With r²SCAN, we obtain for Si-site B in the core of the 90° Si-core Shockley partial in cubic CSi (F$\bar{4}$3m) (Burgers vector 1/6⟨112⟩, line along ⟨110⟩, glide plane (111), core structure: glide set, with the double-period reconstruction, one defect per 12.3 Å of line) a B nearest-neighbour distance at the dislocation core (q = +1) of 1.61 Å, a Löwdin charge on B at the dislocation core in charge state +1 of 0.17 e, a distance r from the core center, most stable site, charge state +1 of 3.2 Å and a percentage excess in Voronoi volume, in the pristine core, at its preferred site in charge state +1 of -3.2 %.